Simulation summary

Within DFT-LDA, CsCl-type ZnY is found to have a density of states within about 0.2 eV of the Fermi level of 1.185 states/eV per atom and a mean Fermi velocity of 2.729 10⁵ m/s.
WVC (space group Pmn21) (uniaxial strain ∥ [100]: -1.6%) was studied in DFT (PBE), where its density of states within about 0.2 eV of the Fermi level equals 0.538 states/eV per atom, its energy relative to the unstrained cell equals 3.783 meV/atom and its uniaxial stress, positive in tension equals -6.338 GPa.
Within DFT (PBE), ordered Ta0.5Nb0.5Ir (space group P4/mmm) ((001)-plane biaxial strain: -0.8%) is found to have a density of states within about 0.2 eV of the Fermi level of 0.783 states/eV per atom.
A two-dimensional (2D) nanosheet of TiPS4 was studied in DFT-LDA, where its density of states within about 0.2 eV of the Fermi level equals 0.411 states/eV per atom, its spin polarisation near the Fermi level equals 3.48 % and its largest spin moment on one atom equals 0.376 μB.
AlTh (space group Cmcm) (uniaxial strain ∥ [100]: +1.2%) was studied in r2SCAN meta-GGA, where its density of states within about 0.2 eV of the Fermi level equals 0.931 states/eV per atom, its mean Fermi velocity equals 3.683 10⁵ m/s, its energy relative to the unstrained cell equals 0.704 meV/atom and its uniaxial stress, positive in tension equals 0.888 GPa.
AlCu2Ag2 (space group Immm) ((100)-plane biaxial strain: -1.2%) was studied in DFT (PBE), where its density of states within about 0.2 eV of the Fermi level equals 0.282 states/eV per atom, its energy relative to the unstrained cell equals 1.948 meV/atom and its mean in-plane stress, positive in tension equals -1.654 GPa.
BaHfAsBi (space group R3m) was studied in DFT (PBE), where its density of states within about 0.2 eV of the Fermi level equals 0.288 states/eV per atom and its mean Fermi velocity equals 5.525 10⁵ m/s.
Within DFT-LDA, Si5C3Ge2 (space group R3m) (+1% biaxial (0001) strain at constant perpendicular cell length) is found to have a density of states within about 0.2 eV of the Fermi level of 0.224 states/eV per atom.
ZrNbN2 (space group P-6m2) was studied in DFT (PBEsol), where its density of states within about 0.2 eV of the Fermi level equals 0.378 states/eV per atom.
Within vdW-DF2, FeNiB2 (space group Amm2) (+2.25% shear strain between [001] and [010]) is found to have a density of states within about 0.2 eV of the Fermi level of 0.374 states/eV per atom, a mean Fermi velocity of 3.573 10⁵ m/s, a spin polarisation near the Fermi level of 12.56 % and a largest spin moment on one atom of 1.185 μB.
ZrBr2 (space group Fm-3m) was studied in DFT (PBE), where its density of states within about 0.2 eV of the Fermi level equals 2.144 states/eV per atom and its mean Fermi velocity equals 1.474 10⁵ m/s.
Ti2Hf2N3 (space group R3m) was studied in r2SCAN meta-GGA, where its density of states within about 0.2 eV of the Fermi level equals 0.335 states/eV per atom, its spin polarisation near the Fermi level equals -26.51 % and its largest spin moment on one atom equals 0.266 μB.
Within DFT (PBEsol), Ni3Pt3Fe2 (space group Pmm2) ((001)-plane biaxial strain: +0.8%) (remark: doubtful) is found to have a density of states within about 0.2 eV of the Fermi level of 0.777 states/eV per atom.
Zn2CdSb2 (space group P-3m1) was studied in r2SCAN meta-GGA, where its density of states within about 0.2 eV of the Fermi level equals 0.226 states/eV per atom.
Within DFT-LDA, FeMn (space group Pm-3m) is found to have a density of states within about 0.2 eV of the Fermi level of 1.195 states/eV per atom, a mean Fermi velocity of 2.976 10⁵ m/s, a spin polarisation near the Fermi level of 51.91 % and a largest spin moment on one atom of 1.616 μB.
ordered TiSe0.5S0.5 (space group Pmm2) ((010)-plane biaxial strain: +3.6%) was studied in DFT-LDA (remark: doubtful), where its density of states within about 0.2 eV of the Fermi level equals 0.187 states/eV per atom.
dhcp Al (P63/mmc before relaxation) was studied in PW91, where its density of states within about 0.2 eV of the Fermi level equals 0.398 states/eV per atom and its mean Fermi velocity equals 13.04 10⁵ m/s.
Au2CoSn (space group P-6m2) was studied in DFT (PBEsol) (remark: not the ground state), where its density of states within about 0.2 eV of the Fermi level equals 1.261 states/eV per atom, its mean Fermi velocity equals 2.262 10⁵ m/s, its spin polarisation near the Fermi level equals -71.96 % and its largest spin moment on one atom equals 1.790 μB.
AgNS2 (space group Imm2) was studied in TPSS, where its density of states within about 0.2 eV of the Fermi level equals 0.397 states/eV per atom and its mean Fermi velocity equals 5.090 10⁵ m/s.
Within DFT-LDA, MnAg2GeSe4 (space group I-42m) (remark: not the ground state; doubtful) is found to have a density of states within about 0.2 eV of the Fermi level of 0.068 states/eV per atom and a spin polarisation near the Fermi level of 38.41 %.
Ti3VSi4 (space group Pmmm) ((001)-plane biaxial strain: +1%) was studied in DFT (PBE), where its density of states within about 0.2 eV of the Fermi level equals 0.645 states/eV per atom.
Within PBE+D3(BJ), LaAuH4 (space group Cmmm) (4.5 GPa) is found to have a density of states within about 0.2 eV of the Fermi level of 0.090 states/eV per atom.
Within r2SCAN meta-GGA, ordered ZnS0.5Se0.5 (space group R-3m) is found to have a density of states within about 0.2 eV of the Fermi level of 0.188 states/eV per atom and a mean Fermi velocity of 3.186 10⁵ m/s.
WTiS3Se (space group P3m1) was studied in rVV10 (remark: doubtful), where its density of states within about 0.2 eV of the Fermi level equals 0.185 states/eV per atom.